Computed values

transition-state theory on RPBE//r2SCAN+rVV10 run on hydrogen-terminated 4H-SiC(112̄0) surface, reaction SiH2Cl2(g) + H* → SiH2Cl* + HCl(g) (exchange with a surface group; the molecule's Si atom gives one of its own H atoms to the leaving group, and takes the surface's) at a surface Si atom, simulation cell of area 1.07 nm² (remark: not checked against measurements; a lower path may exist) finished: log10 of the barrier-crossing rate in s⁻¹ per vacant site from the gas phase at 1100 °C and 1 Torr = -7.7, log10 of the barrier-crossing rate in s⁻¹ per vacant site from the gas phase at 1350 °C and 1 Torr = -5.9, log10 of the barrier-crossing rate in s⁻¹ per vacant site from the gas phase at 1600 °C and 1 Torr = -4.5
transition-state theory on HSE06-D3(BJ)//r2SCAN+rVV10 run on hydroxylated α-cristobalite SiO₂(101) (single silanols, 4.9 OH/nm²), reaction In-O-H* + InMe3 → In-O-InMe2* + CH4 (next cycle's ligand exchange; following O-H* + InMe3 → O-InMe2* + CH4 and then O-InMe2* + H2O → O-InMe(OH)* + CH4 and then O-InMe(OH)* + H2O → O-In(OH)2* + CH4; the grafted In is bonded to one O and one OH of the surface), simulation cell of area 1.63 nm² (remark: r2SCAN+rVV10 missed its lab check on barriers; the reference surface relaxed to a lower form; the starting fragment isn't quite the equation's) finished: log10 of the barrier-crossing rate in s⁻¹ per vacant site from the gas phase at 100 °C and 1 Torr = 0.3, log10 of the barrier-crossing rate in s⁻¹ per vacant site from the gas phase at 200 °C and 1 Torr = 0.1, log10 of the barrier-crossing rate in s⁻¹ per vacant site from the gas phase at 300 °C and 1 Torr = -0.1, log10 of the barrier-crossing rate in s⁻¹ per vacant site from the gas phase at 400 °C and 1 Torr = -0.1, common logarithm of the rate coefficient in s⁻¹ for reaction from the adsorbed state at T = 100 °C = 2.4, common logarithm of the rate coefficient in s⁻¹ for reaction from the adsorbed state at T = 200 °C = 4.4
transition-state theory on HSE06-D3(BJ)//r2SCAN+rVV10 run on β-Si₃N₄(0001) slab with 6.0 NH₂ and 6.0 NH surface sites per nm², reaction N-H* + TiF4 → N-TiF3* + HF (first ligand exchange), simulation cell of area 1.50 nm² (remark: r2SCAN+rVV10 missed its lab check on barriers; the products lie above the transition state) finished: log10 of the barrier-crossing rate in s⁻¹ per vacant site from the gas phase at 300 °C and 1 Torr = 0.7, log10 of the barrier-crossing rate in s⁻¹ per vacant site from the gas phase at 400 °C and 1 Torr = 0.9, common logarithm of the rate coefficient in s⁻¹ for reaction from the adsorbed state at T = 100 °C = -3.3, common logarithm of the rate coefficient in s⁻¹ for reaction from the adsorbed state at T = 200 °C = 0.2, common logarithm of the rate coefficient in s⁻¹ for reaction from the adsorbed state at T = 300 °C = 2.5, common logarithm of the rate coefficient in s⁻¹ for reaction from the adsorbed state at T = 400 °C = 4.1
transition-state theory on r2SCAN+rVV10 run on In₂O₃(111) (bixbyite, Ia-3, clean surface), etch step *In + *OH + HF(g) → *In-F + H2O(g) (HF turning OH into H2O; once the site has reacted with 1 HF), in-plane cell area of 1.78 nm² (remark: not checked against measurements; the barrier may be largely the molecule's release from another site) finished: log₁₀ of the barrier-crossing rate (s⁻¹ per free site) from the gas phase at 600 °C and 1 Torr = 3.8, common logarithm of the rate coefficient in s⁻¹ for crossing the barrier from the adsorbed state at 25 °C = -6.4, common logarithm of the rate coefficient in s⁻¹ for crossing the barrier from the adsorbed state at 250 °C = 2.5, common logarithm of the rate coefficient in s⁻¹ for crossing the barrier from the adsorbed state at 600 °C = 7.3
transition-state theory on RPBE//r2SCAN+rVV10 run on hydroxylated monoclinic HfO₂(1̄11), with 2.3 terminal OH and 2.3 bridging OH per nm², reaction O-H* + GeI4 → O-GeI3* + HI (first ligand exchange), simulation cell of area 1.31 nm² (remark: r2SCAN+rVV10 missed its lab check on barriers; the saddle may be that of another motion; this method's largest rise lies between other states) finished: log10 of the barrier-crossing rate in s⁻¹ per vacant site from the gas phase at 200 °C and 1 Torr = -12.7, log10 of the barrier-crossing rate in s⁻¹ per vacant site from the gas phase at 300 °C and 1 Torr = -10.7, log10 of the barrier-crossing rate in s⁻¹ per vacant site from the gas phase at 400 °C and 1 Torr = -9.2
transition-state theory on rev-vdW-DF2//r2SCAN+rVV10 run on HfF₄ (100), ligand transfer F* + SiCl4 → Cl* + SiFCl3, which hands Cl to a top Hf atom (originally bonded to 6 F; already with 1 Cl in place of as many F), cell area 1.52 nm² (remark: r2SCAN+rVV10 missed its lab check on barriers) finished: log10 r (r in s⁻¹ per free site) from the gas phase at 1 Torr, 150 °C = -6.8, log10 r (r in s⁻¹ per free site) from the gas phase at 1 Torr, 250 °C = -5.5, log10 r (r in s⁻¹ per free site) from the gas phase at 1 Torr, 350 °C = -4.5, log10 of the unimolecular rate constant in s⁻¹ at 150 °C, adsorbed state to transition state = 0.9, log10 of the unimolecular rate constant in s⁻¹ at 250 °C, adsorbed state to transition state = 2.9, log10 of the unimolecular rate constant in s⁻¹ at 350 °C, adsorbed state to transition state = 4.3
transition-state theory on ωB97M-V//r2SCAN+rVV10 run on LaF₃ (0001), ligand transfer F* + SiI4 → I* + SiFI3, which hands I to a top La atom (originally bonded to 9 F), cell area 1.33 nm² (remark: r2SCAN+rVV10 missed its lab check on barriers; other bonds change too) finished: log10 r (r in s⁻¹ per free site) from the gas phase at 1 Torr, 150 °C = 4.1, log10 r (r in s⁻¹ per free site) from the gas phase at 1 Torr, 250 °C = 3.3, log10 r (r in s⁻¹ per free site) from the gas phase at 1 Torr, 350 °C = 2.8, log10 of the unimolecular rate constant in s⁻¹ at 150 °C, adsorbed state to transition state = 7.5, log10 of the unimolecular rate constant in s⁻¹ at 250 °C, adsorbed state to transition state = 8.4, log10 of the unimolecular rate constant in s⁻¹ at 350 °C, adsorbed state to transition state = 9.1
transition-state theory on rev-vdW-DF2//r2SCAN+rVV10 run on H/Si₀.₅Ge₀.₅(100)-(2×1) with 1 H on every dimer atom, reaction Si-H* + Si2Cl6 → Si-Si(SiCl3)Cl2* + HCl (ligand exchange on a hydrogen-ended surface; SiCl3 = trichlorosilyl), surface supercell of 1.22 nm² (remark: not checked against measurements; one random arrangement of the alloy) finished: log10 r (r in s⁻¹ per free site), from the gas phase at 1 Torr and 100 °C = -16.2, log10 r (r in s⁻¹ per free site), from the gas phase at 1 Torr and 200 °C = -12.6, log10 r (r in s⁻¹ per free site), from the gas phase at 1 Torr and 300 °C = -10.2, log10 r (r in s⁻¹ per free site), from the gas phase at 1 Torr and 400 °C = -8.5, log10 of the rate coefficient in s⁻¹ for crossing the barrier out of the adsorbed state at 100 °C = -9.0, log10 of the rate coefficient in s⁻¹ for crossing the barrier out of the adsorbed state at 200 °C = -4.3
transition-state theory on HSE06-D3(BJ)//r2SCAN+rVV10 run on unpassivated, adsorbate-free Ge(001) surface, 2×1, reaction H2O(g) → OH* + H* (dissociative adsorption; OH goes to the Ge atom and H to the Sn atom) at the two atoms of one dimer (bare Ge and bare Sn), surface supercell of 2.56 nm² (remark: r2SCAN+rVV10 missed its lab check on barriers) finished: log10 r (r in s⁻¹ per free site), from the gas phase at 1 Torr and 300 °C = -3.7, log10 r (r in s⁻¹ per free site), from the gas phase at 1 Torr and 400 °C = -2.8, log10 r (r in s⁻¹ per free site), from the gas phase at 1 Torr and 500 °C = -2.1, log10 of the rate coefficient in s⁻¹ for crossing the barrier out of the adsorbed state at 300 °C = 1.8, log10 of the rate coefficient in s⁻¹ for crossing the barrier out of the adsorbed state at 400 °C = 3.3, log10 of the rate coefficient in s⁻¹ for crossing the barrier out of the adsorbed state at 500 °C = 4.5
transition-state theory on r2SCAN+rVV10 run on bare monoclinic ZrO2(001), etch step SF6(g) → F (on 2 Zr) + SF5 (on 1 O and 1 Zr) (SF6 breaking its S-F bond), 1.07 nm² cell (remark: not checked against measurements; a lower path may exist; the surface is metastable, as it has a lower form) finished: log10 r (r in s⁻¹ per free site) from the gas phase at 1 Torr, 25 °C = -8.8, log10 r (r in s⁻¹ per free site) from the gas phase at 1 Torr, 250 °C = -3.5, log10 r (r in s⁻¹ per free site) from the gas phase at 1 Torr, 600 °C = -0.4, log10 of the unimolecular rate constant in s⁻¹ at 25 °C, adsorbed state to transition state = -4.8, log10 of the unimolecular rate constant in s⁻¹ at 250 °C, adsorbed state to transition state = 3.2, log10 of the unimolecular rate constant in s⁻¹ at 600 °C, adsorbed state to transition state = 7.6
transition-state theory on rev-vdW-DF2//r2SCAN+rVV10 run on otherwise clean AlN(101̄0), reaction NH3(g) + C2H5* → NH2* + C2H6(g) (exchange with a surface group; the molecule's H atom bonds to the surface group's C atom, and the rest of the molecule stays on the surface) at a surface Al atom, H on an adjacent N atom, 1.23 nm² surface cell (remark: not checked against measurements) finished: log10 of the barrier-crossing rate in s⁻¹ per vacant site from the gas phase at 1100 °C and 1 Torr = 4.1, log10 of the barrier-crossing rate in s⁻¹ per vacant site from the gas phase at 1350 °C and 1 Torr = 4.0, log10 of the barrier-crossing rate in s⁻¹ per vacant site from the gas phase at 1600 °C and 1 Torr = 3.9, common logarithm of the rate coefficient in s⁻¹ for reaction from the adsorbed state at T = 1100 °C = 8.0, common logarithm of the rate coefficient in s⁻¹ for reaction from the adsorbed state at T = 1350 °C = 8.8, common logarithm of the rate coefficient in s⁻¹ for reaction from the adsorbed state at T = 1600 °C = 9.4
transition-state theory on RPBE//r2SCAN+rVV10 run on non-crystalline InGaZnO₄ bearing 6.9 surface OH groups per nm², reaction O-H* + GaMe3 → O-GaMe2* + CH4 (first ligand exchange), simulation cell of area 1.16 nm² (remark: r2SCAN+rVV10 missed its lab check on barriers; one patch of a glass that a learned potential made) finished: log10 of the barrier-crossing rate in s⁻¹ per vacant site from the gas phase at 400 °C and 1 Torr = -3.1, common logarithm of the rate coefficient in s⁻¹ for reaction from the adsorbed state at T = 100 °C = 5.1, common logarithm of the rate coefficient in s⁻¹ for reaction from the adsorbed state at T = 200 °C = 6.6, common logarithm of the rate coefficient in s⁻¹ for reaction from the adsorbed state at T = 300 °C = 7.6
transition-state theory on r2SCAN+rVV10 run on dimerized silicon (100)-(2×1) with one Si–H bond per dimer atom, reaction Si-H* + Si3H8 → Si-SiH2(SiH3)* + SiH4 (ligand exchange on a hydrogen-ended surface), simulation cell of area 1.18 nm² (remark: not checked against measurements) finished: log10 of the barrier-crossing rate in s⁻¹ per vacant site from the gas phase at 100 °C and 1 Torr = -24.3, log10 of the barrier-crossing rate in s⁻¹ per vacant site from the gas phase at 200 °C and 1 Torr = -19.1, log10 of the barrier-crossing rate in s⁻¹ per vacant site from the gas phase at 300 °C and 1 Torr = -15.8, log10 of the barrier-crossing rate in s⁻¹ per vacant site from the gas phase at 400 °C and 1 Torr = -13.4, common logarithm of the rate coefficient in s⁻¹ for reaction from the adsorbed state at T = 100 °C = -17.7, common logarithm of the rate coefficient in s⁻¹ for reaction from the adsorbed state at T = 200 °C = -11.5
transition-state theory on HSE06-D3(BJ)//r2SCAN+rVV10 run on H-passivated diamond(111), reaction NH2(g) + H* → NH3(g) (abstraction by a radical) at a surface C atom, surface supercell of 0.88 nm² (remark: r2SCAN+rVV10 missed its lab check on barriers) finished: log10 r (r in s⁻¹ per free site), from the gas phase at 1 Torr and 700 °C = 3.6, log10 r (r in s⁻¹ per free site), from the gas phase at 1 Torr and 900 °C = 3.7, log10 r (r in s⁻¹ per free site), from the gas phase at 1 Torr and 1100 °C = 3.9
transition-state theory on HSE06-D3(BJ)//r2SCAN+rVV10 run on hydroxylated (0001) surface of hexagonal La₂O₃ with 10.0 OH groups per nm², reaction O-AlMe(OiPr)* + H2O → O-Al(OH)(OiPr)* + CH4 (co-reactant's ligand exchange; following O-H* + AlMe2(OiPr) → O-AlMe(OiPr)* + CH4; the grafted Al is bonded to one O and one OH of the surface), surface supercell of 1.20 nm² (remark: r2SCAN+rVV10 missed its lab check on barriers) finished: log10 r (r in s⁻¹ per free site), from the gas phase at 1 Torr and 100 °C = -4.5, log10 r (r in s⁻¹ per free site), from the gas phase at 1 Torr and 200 °C = -3.2, log10 r (r in s⁻¹ per free site), from the gas phase at 1 Torr and 300 °C = -2.4, log10 r (r in s⁻¹ per free site), from the gas phase at 1 Torr and 400 °C = -1.8, log10 of the rate coefficient in s⁻¹ for crossing the barrier out of the adsorbed state at 100 °C = -3.1, log10 of the rate coefficient in s⁻¹ for crossing the barrier out of the adsorbed state at 200 °C = 0.1
transition-state theory on rev-vdW-DF2//r2SCAN+rVV10 run on H/Ge(111), reaction Ga(CH3)3(g) + H* → Ga(CH3)2* + CH4(g) (exchange with a surface group; the two bonds swap partners) at a surface Ge atom, surface supercell of 1.25 nm² (remark: not checked against measurements) finished: log10 r (r in s⁻¹ per free site), from the gas phase at 1 Torr and 300 °C = -5.0, log10 r (r in s⁻¹ per free site), from the gas phase at 1 Torr and 400 °C = -4.2, log10 r (r in s⁻¹ per free site), from the gas phase at 1 Torr and 500 °C = -3.6, log10 of the rate coefficient in s⁻¹ for crossing the barrier out of the adsorbed state at 300 °C = 4.0, log10 of the rate coefficient in s⁻¹ for crossing the barrier out of the adsorbed state at 400 °C = 5.1, log10 of the rate coefficient in s⁻¹ for crossing the barrier out of the adsorbed state at 500 °C = 6.0
transition-state theory on r2SCAN+rVV10 run on anatase TiO₂(001) surface hydroxylated with 4.7 singly coordinated (terminal) OH per nm², reaction O-Ti(OtBu)3* + H2O → O-Ti(OH)(OtBu)2* + tBuOH (co-reactant's ligand exchange; following O-H* + Ti(OtBu)4 → O-Ti(OtBu)3* + tBuOH; the grafted Ti is bonded to one O and one OH of the surface), surface supercell of 1.28 nm² (remark: this method missed its lab check on barriers; the products lie above the transition state) finished: log10 r (r in s⁻¹ per free site), from the gas phase at 1 Torr and 100 °C = 4.9, log10 r (r in s⁻¹ per free site), from the gas phase at 1 Torr and 200 °C = 4.2, log10 r (r in s⁻¹ per free site), from the gas phase at 1 Torr and 300 °C = 3.8, log10 r (r in s⁻¹ per free site), from the gas phase at 1 Torr and 400 °C = 3.5, log10 of the rate coefficient in s⁻¹ for crossing the barrier out of the adsorbed state at 100 °C = 7.9, log10 of the rate coefficient in s⁻¹ for crossing the barrier out of the adsorbed state at 200 °C = 8.9
transition-state theory on ωB97M-V//r2SCAN+rVV10 run on non-crystalline Al₂O₃ with 7.2 F atoms per square nanometre, ligand transfer F* + Zn(CH3)2 → CH3* + ZnF(CH3), which hands CH3 to a top Al atom (originally bonded to 2 O and 2 F), cell area 1.11 nm² (remark: r2SCAN+rVV10 missed its lab check on barriers; one patch of a glass that a learned potential made; the products lie above the transition state; the surface is metastable, as it has a lower form) finished: log10 r (r in s⁻¹ per free site) from the gas phase at 1 Torr, 150 °C = 1.5, log10 r (r in s⁻¹ per free site) from the gas phase at 1 Torr, 250 °C = 1.5, log10 r (r in s⁻¹ per free site) from the gas phase at 1 Torr, 350 °C = 1.5, log10 of the unimolecular rate constant in s⁻¹ at 150 °C, adsorbed state to transition state = 5.8, log10 of the unimolecular rate constant in s⁻¹ at 250 °C, adsorbed state to transition state = 7.0, log10 of the unimolecular rate constant in s⁻¹ at 350 °C, adsorbed state to transition state = 7.8
transition-state theory on r2SCAN+rVV10 run on GaN(101̄0) surface without adsorbates, reaction C3H8(g) → CH(CH3)2* + H* (dissociative adsorption; CH(CH3)2 goes to the Ga atom and H to the N atom) at two top atoms that face each other across a trough (bare Ga and bare N), surface supercell of 1.32 nm² (remark: this method missed its lab check on barriers) finished: log10 r (r in s⁻¹ per free site), from the gas phase at 1 Torr and 700 °C = 0.2, log10 r (r in s⁻¹ per free site), from the gas phase at 1 Torr and 900 °C = 0.5, log10 r (r in s⁻¹ per free site), from the gas phase at 1 Torr and 1100 °C = 0.8, log10 of the rate coefficient in s⁻¹ for crossing the barrier out of the adsorbed state at 700 °C = 8.4, log10 of the rate coefficient in s⁻¹ for crossing the barrier out of the adsorbed state at 900 °C = 9.1, log10 of the rate coefficient in s⁻¹ for crossing the barrier out of the adsorbed state at 1100 °C = 9.5
transition-state theory on r2SCAN+rVV10 run on GaAs(110), with one OH on each top Ga and one H on each top As, reaction O-H* + Si2Cl6 → O-Si(SiCl3)Cl2* + HCl (first ligand exchange; SiCl3 = trichlorosilyl), 1.35 nm² cell (remark: this method missed its lab check on barriers; a lower path may exist) finished: log10 r (r in s⁻¹ per free site), from the gas phase at 1 Torr and 100 °C = 3.9, log10 r (r in s⁻¹ per free site), from the gas phase at 1 Torr and 200 °C = 2.8, log10 r (r in s⁻¹ per free site), from the gas phase at 1 Torr and 300 °C = 2.2, log10 r (r in s⁻¹ per free site), from the gas phase at 1 Torr and 400 °C = 1.7